scandium orthoniobate (Pnc2), vanadium-on-scandium substitution, optimal growth conditions for forming the defect | r²SCAN with HSE06 band edges | ΔHf (EF = E_VBM + Eg/2): -0.39 eV